Relaxed structures from a DFT study of O on P's site at the intrinsic stacking fault on (111) in AlP (F-43m)

They can include metastable forms, forms that only their symmetry keeps from distorting, and reference structures, such as a clean host or a free molecule. Many lattices were held, and may come from another functional. Learned potentials proposed many of the starting structures, and made any amorphous part.

A periodic cell with the fault and a point defect at one site (96 Al, 1 O and 95 P atoms, charge +1), relaxed in r2SCAN:
192
Lattice="11.6084 -6.7021 0 0 13.4042 0 0 0 25.2968" pbc="T T T"
P 5.818 -3.359 2.37
P 9.678 -3.353 2.368
P 0.002 -0.001 2.368
P 3.87 -0.003 2.369
P 7.741 -0.001 2.354
P 1.935 3.349 2.369
P 5.794 3.343 2.37
P 9.675 3.352 2.369
P 0.002 6.716 2.371
P 3.872 6.701 2.354
P 7.743 6.699 2.369
P 1.938 10.054 2.369
Al 5.81 -1.121 3.144
Al 9.677 -1.114 3.144
Al 7.737 2.231 3.145
Al 1.937 5.588 3.144
Al 5.803 5.581 3.145
Al 3.876 8.933 3.145
Al 7.754 -4.476 3.172
Al 1.935 -1.117 3.159
Al 0.002 2.23 3.158
Al 3.859 2.226 3.173
Al 9.678 5.585 3.159
Al 0.002 8.95 3.173
P 1.936 -1.117 5.544
P 5.813 -1.123 5.519
P 9.677 -1.11 5.519
P 0.002 2.232 5.542
P 7.734 2.229 5.519
P 1.937 5.593 5.519
P 5.8 5.579 5.519
P 9.677 5.585 5.543
P 3.88 8.932 5.519
P 7.767 -4.484 5.56
P 3.846 2.218 5.561
P 0.003 8.966 5.562
Al 3.88 -2.239 6.3
Al 7.75 -2.235 6.308
Al 5.802 1.109 6.309
Al 9.673 1.124 6.308
Al 0.003 4.477 6.3
Al 3.864 4.467 6.308
Al 7.733 4.462 6.3
Al 1.941 7.826 6.309
Al 5.812 7.811 6.309
Al 9.707 -5.604 6.362
Al 1.906 1.099 6.363
Al 0.002 11.207 6.365
P 3.881 -2.24 8.671
P 7.75 -2.234 8.683
P 5.8 1.108 8.684
P 9.671 1.125 8.683
P 0.001 4.48 8.67
P 3.862 4.468 8.683
P 7.73 4.462 8.67
P 1.941 7.828 8.684
P 5.811 7.811 8.684
P 9.718 -5.609 8.78
P 1.89 1.092 8.782
P 0.001 11.226 8.785
Al 5.816 -3.357 9.463
Al 9.687 -3.341 9.471
Al 3.871 -0.015 9.471
Al 7.74 0 9.478
Al 5.795 3.345 9.463
Al 1.924 3.361 9.47
Al 9.662 3.357 9.469
Al 0.002 6.714 9.463
Al 3.871 6.702 9.478
Al 7.739 6.687 9.472
Al 1.949 10.06 9.47
Al 11.607 -6.695 9.746
O 11.603 -6.677 11.833
P 5.82 -3.36 11.839
P 9.734 -3.422 11.843
P 3.772 -0.016 11.843
P 1.874 3.283 11.842
P 5.788 3.342 11.838
P 9.698 3.433 11.842
P 0 6.721 11.838
P 7.835 6.686 11.843
P 1.908 10.137 11.842
P 7.736 -0.002 11.857
P 3.872 6.701 11.857
Al 9.873 -5.696 12.548
Al 7.769 -2.27 12.641
Al 3.888 -2.242 12.643
Al 1.74 1.012 12.553
Al 5.756 1.108 12.641
Al 9.686 1.155 12.642
Al 3.839 4.433 12.641
Al -0.001 4.489 12.641
Al 7.719 4.46 12.643
Al 11.606 4.651 12.568
Al 5.852 7.81 12.641
Al 1.922 7.858 12.642
P 9.728 -5.616 14.932
P 1.878 1.086 14.935
P 11.607 4.528 14.945
P 3.883 -2.242 15.008
P 7.751 -2.243 15.008
P 11.607 -2.218 15.006
P 5.788 1.11 15.008
P 9.673 1.132 15.009
P 3.855 4.459 15.008
P 7.723 4.46 15.007
P 1.933 7.834 15.009
P 5.818 7.812 15.008
Al 5.817 -3.359 15.805
Al 9.69 -3.368 15.772
Al 3.845 -0.006 15.773
Al 7.737 -0.001 15.794
Al 1.916 3.335 15.773
Al 5.79 3.343 15.805
Al 9.675 3.371 15.776
Al -0.001 6.716 15.806
Al 3.87 6.701 15.795
Al 7.762 6.696 15.772
Al 1.931 10.074 15.776
Al 11.606 -6.7 15.855
P 9.675 -3.364 18.145
P 3.855 0.005 18.146
P 1.931 3.338 18.145
P 9.682 3.36 18.148
P 7.751 6.707 18.145
P 1.924 10.062 18.148
P 5.803 -3.351 18.168
P -0.001 0 18.201
P 7.737 0 18.16
P 11.607 0 18.169
P 5.803 3.351 18.168
P 3.869 6.702 18.16
Al 5.796 -1.112 18.949
Al 9.671 -1.125 18.949
Al 7.745 2.237 18.95
Al 1.935 5.577 18.949
Al 5.81 5.59 18.949
Al 7.74 -4.469 18.956
Al 11.607 -4.461 18.97
Al 1.939 -1.12 18.971
Al 3.866 2.233 18.956
Al 11.607 2.237 18.957
Al 9.667 5.583 18.97
Al 3.861 8.939 18.95
P 7.74 -4.469 21.325
P 1.937 -1.118 21.338
P 5.8 -1.115 21.322
P 9.673 -1.12 21.321
P 0 2.237 21.337
P 3.868 2.233 21.325
P 7.741 2.236 21.322
P 1.934 5.581 21.322
P 5.807 5.587 21.321
P 9.671 5.584 21.337
P 0 8.937 21.326
P 3.866 8.938 21.322
Al 9.672 -5.584 22.126
Al 3.872 -2.236 22.127
Al 7.737 -2.234 22.116
Al 1.936 1.118 22.126
Al 5.805 1.118 22.116
Al 9.674 1.116 22.116
Al -0.001 4.471 22.127
Al 3.871 4.468 22.116
Al 7.736 4.467 22.127
Al 1.934 7.817 22.117
Al 5.803 7.82 22.116
Al 0 11.169 22.126
P 9.675 -5.586 24.498
P 3.874 -2.237 24.501
P 7.741 -2.236 24.49
P 1.936 1.116 24.498
P 5.803 1.116 24.49
P 9.675 1.118 24.49
P 0.001 4.472 24.501
P 3.869 4.466 24.49
P 7.736 4.465 24.501
P 1.935 7.82 24.49
P 5.807 7.818 24.49
P 0.001 11.17 24.498
Al 5.812 -3.355 25.289
Al 9.675 -3.351 25.287
Al 0.001 -0.001 25.288
Al 3.871 -0.001 25.288
Al 7.74 -0.001 25.277
Al 5.799 3.347 25.289
Al 1.936 3.351 25.287
Al 9.674 3.35 25.288
Al 0.001 6.709 25.289
Al 3.871 6.701 25.277
Al 7.74 6.701 25.288
Al 1.936 10.052 25.288

A periodic cell with the fault and a point defect at one site (96 Al, 1 O and 95 P atoms, charge +1), relaxed in r2SCAN:
192
Lattice="11.6084 -6.7021 0 0 13.4042 0 0 0 25.2968" pbc="T T T"
P 5.809 -3.351 2.361
P 9.675 -3.35 2.352
P 0.002 0 2.357
P 3.872 0 2.357
P 7.742 -0.002 2.36
P 1.937 3.351 2.357
P 5.807 3.351 2.353
P 9.674 3.351 2.36
P 0.003 6.704 2.361
P 3.871 6.704 2.36
P 7.74 6.701 2.36
P 1.937 10.052 2.352
Al 1.937 -1.118 3.146
Al 5.806 -1.116 3.149
Al 0.001 2.235 3.146
Al 3.873 2.235 3.146
Al 1.937 5.585 3.149
Al 9.676 5.586 3.149
Al 7.745 -4.47 3.151
Al 9.679 -1.119 3.151
Al 7.738 2.232 3.151
Al 5.804 5.583 3.151
Al 0.002 8.94 3.151
Al 3.872 8.94 3.151
P 7.748 -4.472 5.529
P 1.937 -1.116 5.524
P 5.807 -1.117 5.524
P 9.683 -1.12 5.529
P 0.003 2.234 5.524
P 3.871 2.235 5.524
P 7.734 2.231 5.528
P 1.937 5.586 5.524
P 5.799 5.582 5.528
P 9.676 5.586 5.524
P 0.002 8.945 5.529
P 3.872 8.945 5.528
Al 9.684 -5.59 6.323
Al 3.872 -2.224 6.322
Al 7.743 -2.234 6.307
Al 1.937 1.118 6.307
Al 5.799 1.112 6.322
Al 9.676 1.118 6.307
Al 0.011 4.464 6.322
Al 3.863 4.465 6.322
Al 7.74 4.468 6.306
Al 1.937 7.822 6.307
Al 5.806 7.82 6.307
Al 0.002 11.181 6.323
P 9.693 -5.592 8.708
P 3.868 -2.215 8.706
P 7.738 -2.232 8.681
P 1.936 1.118 8.691
P 5.789 1.111 8.706
P 9.675 1.118 8.683
P 0.016 4.458 8.707
P 3.856 4.458 8.706
P 7.742 4.47 8.68
P 1.936 7.818 8.681
P 5.805 7.821 8.683
P 0.003 11.19 8.707
Al 5.802 -3.348 9.473
Al 9.672 -3.348 9.469
Al 0.029 0.017 9.53
Al 3.845 0.017 9.527
Al 7.738 0.003 9.472
Al 1.937 3.321 9.527
Al 5.809 3.354 9.468
Al 9.677 3.353 9.472
Al 0.001 6.699 9.473
Al 3.871 6.7 9.472
Al 7.742 6.705 9.473
Al 1.936 10.051 9.469
P 9.664 -3.345 11.846
P 5.813 3.357 11.845
P 1.934 10.043 11.845
P 5.797 -3.347 11.855
P 7.734 0.005 11.855
P 9.68 3.354 11.855
P -0.001 6.695 11.855
P 3.871 6.696 11.855
P 7.744 6.707 11.855
P 0.049 0.029 11.957
P 3.827 0.026 11.951
P 1.936 3.301 11.952
Al 9.672 -5.571 12.638
Al 7.731 -2.229 12.638
Al 11.595 -2.24 12.642
Al 5.807 1.132 12.641
Al 9.674 1.117 12.642
Al 3.883 4.464 12.641
Al 7.746 4.473 12.638
Al 1.934 7.811 12.638
Al 5.804 7.82 12.642
Al 0.01 11.162 12.638
Al 3.857 11.162 12.642
Al 1.942 1.121 12.918
P 9.752 -5.565 15.012
P 3.805 -2.159 15.014
P 7.722 -2.226 15.015
O 1.963 1.131 14.989
P 5.713 1.135 15.013
P 9.672 1.113 15.02
P 0.031 4.377 15.014
P 3.84 4.383 15.013
P 7.752 4.476 15.015
P 1.932 7.802 15.015
P 5.799 7.822 15.02
P 0.056 11.229 15.012
Al 0.144 0.083 15.731
Al 3.672 0.12 15.706
Al 1.94 3.13 15.71
Al 5.768 -3.317 15.803
Al 9.657 -3.339 15.816
Al 7.693 0.011 15.803
Al 5.818 3.359 15.814
Al 9.699 3.375 15.804
Al 0.01 6.656 15.803
Al 3.857 6.66 15.803
Al 7.772 6.714 15.804
Al 1.936 10.034 15.816
P 0.053 0.031 18.098
P 3.808 0.034 18.082
P 1.934 3.282 18.085
P 9.667 -3.349 18.176
P 7.725 0.01 18.163
P 11.603 -0.017 18.163
P 5.807 3.353 18.175
P 9.687 3.354 18.164
P 3.872 6.686 18.163
P 7.748 6.713 18.164
P 1.933 10.047 18.176
P 5.786 10.058 18.163
Al 5.77 -1.099 18.909
Al 1.934 5.548 18.91
Al 9.697 5.599 18.916
Al 7.728 -4.458 18.964
Al 11.606 -4.465 18.961
Al 9.659 -1.115 18.964
Al 3.869 2.233 18.96
Al 7.744 2.242 18.964
Al 5.814 5.586 18.964
Al 0.003 8.923 18.964
Al 3.864 8.924 18.964
Al 1.937 12.284 18.96
P 7.733 -4.464 21.328
P 1.935 -1.116 21.322
P 5.783 -1.105 21.288
P 9.667 -1.115 21.328
P 0.002 2.232 21.323
P 3.868 2.232 21.322
P 7.744 2.237 21.328
P 1.935 5.56 21.289
P 5.81 5.587 21.328
P 9.693 5.596 21.293
P 0.001 8.928 21.328
P 3.868 8.929 21.328
Al 9.672 -5.583 22.115
Al 7.722 -2.225 22.106
Al 11.606 -2.235 22.115
Al 1.935 1.116 22.122
Al 5.805 1.118 22.115
Al 9.674 1.116 22.127
Al 3.872 4.467 22.115
Al 7.754 4.476 22.108
Al 1.935 7.799 22.106
Al 5.804 7.818 22.127
Al 0.002 11.167 22.115
Al 3.869 11.167 22.115
P 9.675 -5.585 24.485
P 3.871 -2.235 24.485
P 7.733 -2.23 24.479
P 1.936 1.116 24.49
P 5.806 1.116 24.485
P 9.675 1.116 24.495
P 0.001 4.468 24.485
P 3.871 4.468 24.485
P 7.747 4.472 24.48
P 1.936 7.81 24.479
P 5.806 7.819 24.495
P 0.001 11.17 24.485
Al 5.805 -3.351 25.284
Al 9.671 -3.349 25.274
Al 0.001 -0.001 25.281
Al 3.872 -0.001 25.281
Al 7.739 0 25.284
Al 1.936 3.351 25.281
Al 5.81 3.353 25.274
Al 9.676 3.351 25.284
Al 0.002 6.701 25.285
Al 3.871 6.701 25.284
Al 7.742 6.702 25.284
Al 1.937 10.048 25.274

A periodic cell with the fault and a point defect at one site (96 Al, 1 O and 95 P atoms, charge +1), relaxed in r2SCAN:
192
Lattice="11.6084 -6.7021 0 0 13.4042 0 0 0 25.2968" pbc="T T T"
Al 9.688 -3.358 0.014
Al 5.793 3.344 0.013
Al 1.936 10.069 0.013
P 5.811 -3.352 2.362
P 9.7 -3.364 2.401
P 0.002 0.002 2.379
P 3.87 0.002 2.378
P 7.745 -0.003 2.362
P 5.78 3.338 2.4
P 1.936 3.352 2.378
P 9.668 3.35 2.361
P 0.002 6.71 2.362
P 3.869 6.71 2.362
P 7.735 6.699 2.361
P 1.935 10.084 2.401
Al 5.81 -1.118 3.144
Al 9.681 -1.117 3.15
Al 7.736 2.23 3.149
Al 11.606 2.242 3.15
Al 1.936 5.593 3.144
Al 5.798 5.586 3.149
Al 9.669 5.583 3.144
Al 3.873 8.944 3.15
Al 7.744 8.932 3.15
Al 1.936 -1.078 3.198
Al 0.033 2.217 3.198
Al 3.838 2.217 3.197
P 7.741 -4.47 5.525
P 5.804 -1.115 5.517
P 9.678 -1.116 5.525
P 7.737 2.232 5.525
P 11.606 2.239 5.525
P 1.935 5.586 5.517
P 5.8 5.587 5.525
P 9.674 5.587 5.517
P 3.871 8.942 5.525
P 1.935 -1.06 5.613
P 0.048 2.208 5.613
P 3.823 2.209 5.612
Al 9.674 -5.585 6.304
Al 3.871 -2.231 6.304
Al 7.739 -2.232 6.298
Al 5.804 1.117 6.304
Al 9.673 1.119 6.314
Al 0.002 4.47 6.305
Al 3.868 4.47 6.304
Al 7.739 4.47 6.298
Al 11.607 4.471 6.304
Al 1.935 7.82 6.298
Al 5.804 7.821 6.314
Al 1.936 1.119 6.57
P 9.764 -5.576 8.669
P 3.815 -2.156 8.67
P 7.726 -2.227 8.666
O 1.939 1.119 8.673
P 5.71 1.126 8.67
P 9.673 1.117 8.685
P 0.039 4.385 8.67
P 3.83 4.386 8.669
P 7.75 4.476 8.666
P 1.934 7.807 8.666
P 5.803 7.821 8.685
P 0.051 11.245 8.669
Al 0.181 0.106 9.4
Al 3.675 0.114 9.394
Al 1.935 3.134 9.397
Al 5.776 -3.315 9.473
Al 9.663 -3.344 9.464
Al 7.694 0.006 9.472
Al 5.813 3.357 9.463
Al 9.698 3.385 9.473
Al 0.016 6.663 9.473
Al 3.852 6.663 9.472
Al 7.78 6.709 9.473
Al 1.934 10.043 9.463
P 5.792 -3.343 11.839
P 9.661 -3.345 11.831
P 0.053 0.03 11.776
P 3.815 0.031 11.773
P 7.725 0.006 11.838
P 1.934 3.289 11.774
P 5.815 3.357 11.831
P 9.685 3.359 11.839
P 0 6.688 11.839
P 3.868 6.688 11.838
P 7.751 6.708 11.839
P 1.934 10.039 11.831
Al 9.692 -5.579 12.61
Al 3.853 -2.22 12.609
Al 7.728 -2.228 12.639
Al 5.783 1.123 12.609
Al 9.673 1.117 12.632
Al 0.004 4.447 12.609
Al 3.865 4.447 12.609
Al 7.749 4.474 12.639
Al 1.934 7.807 12.639
Al 5.803 7.819 12.632
Al 0.015 11.183 12.61
Al 1.935 1.117 12.697
P 9.685 -5.592 14.989
P 3.869 -2.223 14.988
P 7.742 -2.237 15.008
P 1.935 1.116 15.048
P 5.793 1.11 14.988
P 9.674 1.116 15.005
P 0.011 4.461 14.988
P 3.859 4.46 14.988
P 7.735 4.465 15.009
P 1.935 7.822 15.008
P 5.804 7.818 15.005
P 0 11.182 14.989
Al 9.682 -3.357 15.789
Al 5.802 -3.349 15.794
Al 3.875 -0.005 15.817
Al 7.735 -0.001 15.793
Al 5.795 3.345 15.789
Al 1.935 3.357 15.817
Al 9.676 3.353 15.794
Al 0.002 6.697 15.794
Al 3.868 6.697 15.794
Al 7.743 6.702 15.794
Al 11.603 6.698 15.817
Al 1.935 10.062 15.788
P 5.803 -3.351 18.165
P 9.677 -3.354 18.16
P 3.873 -0.003 18.182
P 7.737 -0.001 18.164
P 5.803 3.348 18.16
P 1.935 3.353 18.182
P 9.676 3.351 18.165
P 0.001 6.698 18.165
P 3.87 6.698 18.164
P 7.742 6.702 18.165
P 11.606 6.699 18.182
P 1.936 10.055 18.16
Al 7.74 -4.468 18.956
Al 11.607 -4.468 18.967
Al 5.809 -1.12 18.97
Al 9.674 -1.119 18.957
Al 3.872 2.234 18.967
Al 7.739 2.234 18.956
Al 1.936 5.588 18.97
Al 5.806 5.583 18.956
Al 9.67 5.582 18.97
Al 0.002 8.935 18.956
Al 3.869 8.935 18.956
Al 1.936 12.283 18.967
P 7.742 -4.469 21.33
P 1.936 -1.118 21.339
P 5.81 -1.12 21.343
P 9.676 -1.119 21.33
P 0 2.234 21.339
P 3.872 2.234 21.339
P 7.738 2.233 21.33
P 1.936 5.59 21.344
P 5.804 5.583 21.33
P 9.671 5.582 21.344
P 0.002 8.937 21.33
P 3.87 8.938 21.33
Al 9.674 -5.586 22.129
Al 3.871 -2.235 22.129
Al 7.747 -2.238 22.131
Al 1.936 1.117 22.126
Al 5.806 1.116 22.129
Al 9.675 1.117 22.118
Al 0.001 4.468 22.129
Al 3.871 4.468 22.129
Al 7.733 4.464 22.131
Al 1.936 7.826 22.131
Al 5.805 7.819 22.118
Al 0.001 11.169 22.129
P 9.676 -5.586 24.506
P 3.872 -2.232 24.506
P 7.753 -2.241 24.509
P 1.936 1.118 24.502
P 5.805 1.116 24.506
P 9.675 1.118 24.492
P 0.003 4.469 24.506
P 3.869 4.469 24.506
P 7.727 4.461 24.508
P 1.936 7.834 24.509
P 5.805 7.82 24.492
P 0 11.173 24.506
Al 5.81 -3.352 25.284
Al 0.004 0.002 25.293
Al 3.868 0.002 25.293
Al 7.743 -0.002 25.283
Al 1.936 3.349 25.293
Al 9.671 3.35 25.283
Al 0.002 6.707 25.284
Al 3.87 6.707 25.283
Al 7.737 6.7 25.283

A periodic cell with the fault and a point defect at one site (96 Al, 1 O and 95 P atoms, charge +1), relaxed in r2SCAN:
192
Lattice="11.6084 -6.7021 0 0 13.4042 0 0 0 25.2968" pbc="T T T"
P 9.674 -3.352 2.348
P 5.797 -3.348 2.343
P 3.871 -0.001 2.348
P 1.936 3.35 2.348
P 9.675 3.349 2.348
P 5.813 3.354 2.344
P 0.001 6.692 2.343
P 7.74 6.701 2.348
P 1.936 10.051 2.348
P 0.001 -0.001 2.354
P 7.74 -0.001 2.359
P 3.871 6.701 2.358
Al 7.735 -4.467 3.137
Al 1.937 -1.119 3.144
Al 5.803 -1.118 3.148
Al 9.675 -1.12 3.148
Al 0.001 2.234 3.144
Al 3.875 2.235 3.137
Al 7.741 2.234 3.148
Al 1.935 5.582 3.148
Al 5.807 5.584 3.148
Al 9.674 5.583 3.144
Al 0.001 8.93 3.137
Al 3.869 8.936 3.148
P 7.737 -4.467 5.511
P 1.935 -1.118 5.516
P 5.803 -1.119 5.521
P 9.676 -1.117 5.522
P 0 2.234 5.517
P 3.871 2.235 5.511
P 7.738 2.235 5.522
P 1.933 5.585 5.522
P 5.805 5.583 5.521
P 9.673 5.585 5.517
P 0 8.934 5.511
P 3.871 8.937 5.521
Al 9.672 -5.584 6.304
Al 3.867 -2.233 6.315
Al 7.741 -2.236 6.309
Al 1.936 1.118 6.304
Al 5.802 1.116 6.309
Al 9.674 1.119 6.309
Al 0 4.466 6.315
Al 3.867 4.467 6.309
Al 7.741 4.469 6.315
Al 1.934 7.821 6.309
Al 5.806 7.818 6.309
Al 0 11.168 6.304
P 9.674 -5.585 8.68
P 3.865 -2.231 8.692
P 7.742 -2.236 8.685
P 1.934 1.117 8.68
P 5.8 1.116 8.685
P 9.674 1.123 8.686
P -0.001 4.464 8.692
P 3.865 4.466 8.685
P 7.743 4.471 8.693
P 1.934 7.825 8.686
P 5.808 7.818 8.685
P 0 11.171 8.68
Al 5.803 -3.35 9.474
Al 9.674 -3.358 9.488
Al 0 0.001 9.468
Al 3.862 0.004 9.487
Al 7.739 0.001 9.472
Al 1.934 3.345 9.487
Al 5.804 3.352 9.474
Al 9.68 3.356 9.488
Al 0 6.703 9.474
Al 3.869 6.703 9.472
Al 7.745 6.706 9.488
Al 1.928 10.058 9.488
P 9.675 -3.367 11.879
P 5.803 -3.349 11.855
P 0 0.002 11.855
P 3.854 0.008 11.878
P 7.739 0.001 11.854
P 1.933 3.335 11.878
P 5.804 3.353 11.855
P 9.688 3.363 11.879
P 0 6.703 11.856
P 3.869 6.704 11.854
P 7.755 6.711 11.879
P 1.92 10.065 11.879
Al 3.87 -2.233 12.645
Al 7.74 -2.234 12.643
Al 5.803 1.118 12.642
Al 9.674 1.12 12.643
Al 0 4.47 12.645
Al 3.868 4.468 12.643
Al 7.738 4.469 12.645
Al 1.934 7.823 12.643
Al 5.806 7.82 12.643
Al 9.701 -5.599 12.692
Al 1.908 1.103 12.69
Al 0 11.204 12.693
P 3.869 -2.232 15.025
P 7.741 -2.235 15.025
P 5.804 1.119 15.024
P 9.676 1.121 15.025
P 0.001 4.468 15.025
P 3.87 4.468 15.025
P 7.741 4.47 15.024
P 1.934 7.823 15.025
P 5.807 7.821 15.025
P 9.723 -5.611 15.112
P 1.891 1.093 15.109
P 0.001 11.23 15.114
Al 5.803 -3.349 15.803
Al 9.674 -3.35 15.804
Al 3.872 0.002 15.802
Al 7.74 0.001 15.809
Al 1.937 3.353 15.803
Al 5.806 3.353 15.803
Al 9.675 3.353 15.801
Al 0.001 6.701 15.803
Al 3.87 6.704 15.808
Al 7.74 6.704 15.801
Al 1.935 10.054 15.804
Al 0.006 0.006 16.072
P 9.715 -3.438 18.17
P 5.794 -3.345 18.173
O 0.02 0.018 18.159
P 3.783 0.011 18.168
P 7.741 -0.002 18.18
P 1.9 3.268 18.169
P 5.815 3.357 18.173
P 9.727 3.418 18.168
P 0.001 6.691 18.173
P 3.868 6.703 18.179
P 7.823 6.714 18.168
P 1.881 10.131 18.17
Al 1.749 -1.002 18.881
Al 0.006 2.005 18.876
Al 9.833 5.678 18.895
Al 7.733 -4.461 18.966
Al 9.689 -1.16 18.964
Al 5.764 -1.108 18.964
Al 3.879 2.239 18.965
Al 7.766 2.261 18.965
Al 1.922 5.544 18.964
Al 5.841 5.593 18.965
Al 0.003 8.927 18.967
Al 3.841 8.969 18.964
P 0.002 2.165 21.248
P 7.737 -4.467 21.33
P 1.879 -1.084 21.251
P 5.795 -1.108 21.324
P 9.672 -1.134 21.324
P 3.874 2.235 21.33
P 7.755 2.236 21.325
P 1.939 5.569 21.324
P 5.815 5.594 21.325
P 9.73 5.616 21.26
P 0.002 8.93 21.33
P 3.856 8.939 21.324
Al 9.673 -5.582 22.123
Al 3.842 -2.219 22.072
Al 7.729 -2.234 22.123
Al 1.938 1.118 22.122
Al 5.811 1.125 22.123
Al 9.68 1.104 22.123
Al 0.002 4.432 22.071
Al 3.881 4.467 22.123
Al 7.765 4.481 22.076
Al 1.931 7.807 22.123
Al 5.799 7.827 22.123
Al 0.003 11.164 22.122
P 3.85 -2.224 24.45
P 0.001 4.442 24.449
P 9.677 -5.588 24.484
P 7.734 -2.234 24.487
P 1.935 1.114 24.483
P 5.811 1.119 24.487
P 9.677 1.108 24.488
P 3.877 4.468 24.488
P 7.761 4.478 24.453
P 1.935 7.81 24.488
P 5.801 7.822 24.487
P 0.002 11.17 24.483
Al 9.673 -3.352 25.275
Al 5.789 -3.343 25.267
Al 0.002 -0.002 25.283
Al 3.873 0 25.275
Al 7.741 -0.002 25.286
Al 1.939 3.349 25.275
Al 9.677 3.346 25.275
Al 5.821 3.358 25.268
Al 0.002 6.681 25.267
Al 3.871 6.7 25.286
Al 7.739 6.703 25.276
Al 1.936 10.049 25.275

A periodic cell with the fault and a point defect at one site (96 Al, 1 O and 95 P atoms, charge +1), relaxed in r2SCAN:
192
Lattice="11.6084 -6.7021 0 0 13.4042 0 0 0 25.2968" pbc="T T T"
P 5.791 -3.344 2.346
P 0.057 0.034 2.281
P 3.813 0.035 2.273
P 7.729 0.013 2.346
P 11.606 -0.013 2.346
P 1.936 3.286 2.275
P 9.689 3.357 2.347
P 3.874 6.689 2.346
P 7.751 6.715 2.347
P 9.672 -3.347 2.351
P 5.808 3.355 2.352
P 1.936 10.051 2.351
Al 7.734 -4.456 3.145
Al 11.607 -4.463 3.146
Al 1.938 -1.12 3.145
Al 5.776 -1.098 3.094
Al 9.663 -1.114 3.144
Al 3.873 2.237 3.146
Al 7.745 2.245 3.145
Al 1.936 5.554 3.095
Al 5.816 5.587 3.145
Al 9.7 5.602 3.098
Al 0.007 8.928 3.144
Al 3.866 8.928 3.144
P 7.735 -4.461 5.509
P 1.936 -1.113 5.506
P 5.784 -1.102 5.473
P 9.668 -1.113 5.509
P 0.002 2.236 5.507
P 3.869 2.236 5.507
P 7.744 2.241 5.51
P 1.935 5.563 5.473
P 5.811 5.589 5.51
P 9.695 5.599 5.476
P 0.002 8.931 5.509
P 3.869 8.932 5.509
Al 9.672 -5.58 6.298
Al 3.869 -2.235 6.298
Al 7.723 -2.222 6.289
Al 11.606 -2.231 6.298
Al 1.936 1.119 6.305
Al 5.806 1.121 6.298
Al 9.674 1.119 6.308
Al 3.873 4.471 6.298
Al 7.755 4.48 6.29
Al 1.936 7.803 6.289
Al 5.805 7.821 6.308
Al 0.002 11.169 6.298
P 9.674 -5.583 8.667
P 3.87 -2.233 8.667
P 7.731 -2.228 8.661
P 1.934 1.118 8.672
P 5.804 1.118 8.667
P 9.673 1.119 8.676
P 0 4.47 8.667
P 3.869 4.469 8.667
P 7.746 4.474 8.662
P 1.935 7.812 8.661
P 5.804 7.821 8.676
P 0 11.172 8.667
Al 5.803 -3.348 9.471
Al 9.669 -3.347 9.461
Al -0.001 0.001 9.469
Al 3.87 0.001 9.469
Al 7.737 0.002 9.471
Al 1.934 3.353 9.469
Al 5.808 3.355 9.462
Al 9.675 3.354 9.471
Al 0.001 6.702 9.471
Al 3.869 6.702 9.471
Al 7.741 6.704 9.471
Al 1.935 10.05 9.461
P 9.673 -3.351 11.843
P -0.001 0 11.848
P 3.869 0 11.848
P 1.934 3.352 11.848
P 5.802 3.351 11.844
P 1.934 10.054 11.842
P 5.804 -3.349 11.851
P 7.736 -0.002 11.851
P 9.672 3.354 11.851
P 0.002 6.702 11.851
P 3.866 6.702 11.85
P 7.74 6.7 11.851
Al 9.674 -5.584 12.644
Al 3.867 -2.234 12.644
Al 7.742 -2.236 12.648
Al 11.607 -2.235 12.645
Al 1.934 1.117 12.642
Al 5.802 1.118 12.645
Al 9.673 1.117 12.639
Al 3.869 4.467 12.645
Al 7.734 4.466 12.648
Al 1.934 7.824 12.648
Al 5.803 7.819 12.639
Al 0.001 11.171 12.644
P 3.869 -2.232 15.028
P 7.75 -2.242 15.032
P 1.934 1.116 15.025
P 5.801 1.114 15.028
P 9.673 1.116 15.019
P 0.002 4.467 15.028
P 3.866 4.467 15.028
P 7.726 4.46 15.032
P 11.607 4.47 15.028
P 1.934 7.832 15.032
P 5.803 7.819 15.019
P 9.675 7.817 15.028
Al 5.807 -3.352 15.805
Al 9.686 -3.359 15.831
Al 0.002 0.001 15.815
Al 3.866 0.001 15.815
Al 7.741 -0.003 15.805
Al 1.934 3.347 15.815
Al 5.79 3.343 15.83
Al 9.669 3.35 15.805
Al 0 6.705 15.806
Al 3.868 6.705 15.805
Al 7.736 6.699 15.805
Al 1.934 10.068 15.83
P 5.81 -3.353 18.18
P 9.699 -3.366 18.218
P 0 0 18.197
P 3.869 0 18.197
P 7.743 -0.005 18.18
P 5.78 3.336 18.217
P 9.668 3.349 18.18
P 1.935 3.35 18.197
P 0.002 6.707 18.18
P 3.868 6.707 18.18
P 7.735 6.698 18.18
P 1.934 10.081 18.217
Al 1.934 -1.081 19.014
Al 5.809 -1.121 18.965
Al 9.68 -1.119 18.967
Al 0.032 2.215 19.016
Al 3.838 2.215 19.014
Al 7.735 2.228 18.967
Al 11.606 2.24 18.967
Al 1.935 5.591 18.965
Al 5.798 5.584 18.967
Al 9.668 5.581 18.964
Al 3.872 8.942 18.967
Al 7.743 8.931 18.967
P 7.743 -4.47 21.343
P 5.805 -1.117 21.338
P 9.679 -1.118 21.342
P 7.737 2.232 21.342
P 1.936 5.585 21.338
P 5.802 5.585 21.342
P 9.675 5.585 21.338
P 0 8.939 21.342
P 3.872 8.94 21.342
P 1.936 -1.064 21.429
P 0.049 2.206 21.431
P 3.825 2.208 21.428
Al 9.675 -5.586 22.122
Al 3.871 -2.234 22.124
Al 7.74 -2.233 22.119
Al 5.805 1.116 22.124
Al 9.674 1.117 22.129
Al 0.002 4.468 22.124
Al 3.87 4.469 22.123
Al 7.739 4.468 22.119
Al 1.936 7.82 22.118
Al 5.806 7.82 22.128
Al 0 11.17 22.121
Al 1.94 1.117 22.382
P 9.762 -5.575 24.489
P 3.816 -2.157 24.489
P 7.73 -2.228 24.489
O 1.951 1.122 24.487
P 5.714 1.127 24.489
P 9.675 1.116 24.499
P 0.041 4.383 24.489
P 3.834 4.386 24.489
P 7.75 4.475 24.49
P 1.936 7.807 24.489
P 5.804 7.821 24.499
P 0.053 11.239 24.488
Al 0.171 0.097 25.212
Al 3.674 0.117 25.199
Al 1.94 3.129 25.202
Al 5.776 -3.317 25.283
Al 9.667 -3.344 25.284
Al 7.698 0.009 25.283
Al 5.813 3.356 25.284
Al 9.7 3.38 25.284
Al 0.015 6.661 25.283
Al 3.857 6.663 25.283
Al 7.778 6.711 25.284
Al 1.937 10.044 25.284
